formula; space group; method; bulk modulus [GPa]; experiment
kesterite-type CuLi2PS4; -; LDA; 53; -
CdCaRb2F6; Fm-3m, #225; SevenNet-l3i5+D3(BJ) (machine-learned potential); 53; -
GaVTa; Imma, #74; HSE12s; 201; -
Zr5Ga; P4/mmm; MACE-MPA-0 (machine-learned potential); 95; -
Cd3Mg4O7; I4/mmm, #139; PET-OMAD-S (machine-learned potential); 141; -
ZnHgCd2TeSe2S; Pm, #6; BEEF-vdW; 41; -
Ga6PNSb4; C222; MACE-MPA-0 (machine-learned potential); 58; -
IrCo3Sb4Te4; R3, #146; PBEsol; 117; -
Cu4ZrIn; F-43m, #216; HSE06; 124; -
Sr4SSe3; P4/mmm, #123; r²SCAN; 46; -
AgI; Fm-3m; PBEsol; 47; bulk modulus = 26 GPa (B1, 298 K, high-pressure phase, extrapolated to zero pressure, Birch-Murnaghan fit with K0' assumed 5.4, high-pressure X-ray diffraction)
Y3MgC; Pm-3m, #221; PBEsol; 69; -